Computed values

Compound; Case; Functional; Remark; Result
indium zinc oxide (amorphous, 1 In per 1 Zn); O atom (of those within 4 Å) whose 1s level changes most at interstitial H (charge -1); r²SCAN; "such values missed their lab check; a learned potential made the glass; some sites may ionize in a larger cell; some sites aren't minima in HSE06; some sites include a lasting rearrangement of the glass; most sites probably have a lower form"; "¹⁷O NMR quadrupolar coupling magnitude abs(C_Q), averaged over 29 sites 3.57 MHz; ¹⁷O NMR quadrupolar coupling magnitude abs(C_Q), lowest of 29 sites 1.40 MHz; highest absolute value of C_Q(¹⁷O) across 29 sites 5.97 MHz; spread (1 s.d.) in the absolute value of the nuclear quadrupole coupling constant C_Q of ¹⁷O among 29 sites 1.25 MHz; mean magnitude of the ¹⁷O quadrupolar coupling constant C_Q over the 4 sites coordinated by 2 In and 1 Zn 4.95 MHz; mean magnitude of the ¹⁷O quadrupolar coupling constant C_Q over the 5 sites coordinated by 2 In and 2 Zn 2.82 MHz"
a-InGaZnO (In:Ga:Zn = 1:1:2); "hydroxyl's O at interstitial H (charge -1; with two electrons trapped on metals)"; LAK on r2SCAN geometries; "such values missed their lab check; a learned potential made the glass; most sites may ionize in a larger cell; some sites aren't minima in HSE06; most sites include a lasting rearrangement of the glass; most sites are probably less stable than at charge +1"; "¹⁷O NMR quadrupolar coupling magnitude abs(C_Q), averaged over 33 sites 5.66 MHz; ¹⁷O NMR quadrupolar coupling magnitude abs(C_Q), lowest of 33 sites 3.16 MHz; highest absolute value of C_Q(¹⁷O) across 33 sites 7.25 MHz; spread (1 s.d.) in the absolute value of the nuclear quadrupole coupling constant C_Q of ¹⁷O among 33 sites 1.02 MHz; mean magnitude of the ¹⁷O quadrupolar coupling constant C_Q over the 3 sites coordinated by 1 Ga and 1 Zn 5.74 MHz; mean magnitude of the ¹⁷O quadrupolar coupling constant C_Q over the 3 sites coordinated by 2 In and 1 Ga 5.00 MHz"
low-density a-InGaZnO4 (ρ = 4.75 g/cm³); O atom (of those within 4 Å) whose 1s level changes most at an O vacancy holding two H (charge 0); LAK on r2SCAN geometries; "such values missed their lab check; a learned potential made the glass; some sites include a lasting rearrangement of the glass"; "¹⁷O NMR quadrupolar coupling magnitude abs(C_Q), averaged over 10 sites 3.93 MHz; ¹⁷O NMR quadrupolar coupling magnitude abs(C_Q), lowest of 10 sites 2.18 MHz; highest absolute value of C_Q(¹⁷O) across 10 sites 4.98 MHz; spread (1 s.d.) in the absolute value of the nuclear quadrupole coupling constant C_Q of ¹⁷O among 10 sites 1.02 MHz"
amorphous Ga-Zn oxide (Ga:Zn = 5:1); "hydroxyl's O at interstitial H (charge -1; with two electrons trapped on metals)"; HSE06 on r2SCAN geometries; "such values missed their lab check; a learned potential made the glass; some sites may ionize in a larger cell; some sites aren't minima in HSE06; most sites include a lasting rearrangement of the glass"; mean magnitude of the ¹⁷O quadrupolar coupling constant C_Q over the 7 sites coordinated by 1 Ga and 1 Zn 7.15 MHz